r²SCAN+SOC gives IrRuLa4 in Cmmm a density of states within about 0.2 eV of the Fermi level of 0.642 states/eV per atom.

HSE06 gives the (100) surface of Rh5Ge3 in Pbam (13.5 Å film) a density of states within about 0.2 eV of the Fermi level of 0.421 states/eV per atom.